DFT results

r2SCAN+U run on NaCeMgBr6 (space group P-31c) finished: distance to the next valence band of its spin = 0.00 eV, distance to the valence top of the other spin = 1.21 eV
r2SCAN+U run on MgV4O8 (space group C2) finished: distance to the next valence band of its spin = 0.31 eV
r²SCAN run on Rb2Cu(SO4)2·6H2O (space group P21/c) finished: distance to the next valence band of its spin = 0.00 eV, distance to the valence top of the other spin = 0.66 eV
r2SCAN+U+rVV10 run on C5H6MnN2O6 (space group P21/c) finished: distance to the next valence band of its spin = 0.00 eV
r2SCAN+rVV10 run on KGdHgS3 (space group Cmcm) finished: distance to the next valence band of its spin = 0.00 eV
r2SCAN+U run on ZnCoF4 (space group C2/c) finished: distance to the next valence band of its spin = 0.00 eV
r²SCAN run on CrSnSe2 (space group P1) finished: distance to the next valence band of its spin = 0.20 eV
r2SCAN+rVV10 run on BaAgCdCl6 (space group C2) finished: distance to the next valence band of its spin = 0.20 eV
r²SCAN run on ordered Ta0.5Nb1.5S3 (space group P6322) finished: distance to the next valence band of its spin = 0.00 eV
r2SCAN+U run on Mn2Pd3O8 (space group C2/m) finished: distance to the next valence band of its spin = 0.06 eV
r²SCAN run on AgPdPtO4 (space group Imma) finished: distance to the next valence band of its spin = 0.00 eV
r2SCAN+rVV10 run on Na3AgPu2Se6 (space group C2/m) finished: distance to the next valence band of its spin = 0.19 eV
r²SCAN run on Sr2MnHfS5 (space group Cmc21) finished: distance to the next valence band of its spin = 0.00 eV
r²SCAN run on Mg2PaPuO8 (space group Cmmm) finished: distance to the next valence band of its spin = 0.57 eV
r2SCAN+U run on Y2CrO5 (space group Pnma) finished: distance to the next valence band of its spin = 0.00 eV
r2SCAN+U run on Mg4FeO5 (space group P-1) finished: distance to the next valence band of its spin = 1.07 eV
r²SCAN run on K2RuCl2F4 (space group C2/m) finished: distance to the next valence band of its spin = 0.01 eV
r2SCAN+U run on FeNbMoO6 (space group P42nm) finished: distance to the next valence band of its spin = 0.00 eV
r²SCAN run on FrPd2F5 (space group Imma) finished: distance to the next valence band of its spin = 0.50 eV
r2SCAN+U+rVV10 run on Cs8Ni3O8 (space group C2/m) finished: distance to the next valence band of its spin = 0.03 eV
r2SCAN+U run on ScUF6 (space group Fm-3m) finished: distance to the next valence band of its spin = 0.00 eV
r2SCAN+rVV10 run on Cs2OsCl2F4 (space group Fmmm) finished: distance to the next valence band of its spin = 0.55 eV
r2SCAN+U run on manganese metatitanate (space group R3c) finished: distance to the next valence band of its spin = 0.00 eV
r²SCAN run on Mg3CrN3 (space group P63/mmc) finished: distance to the next valence band of its spin = 0.00 eV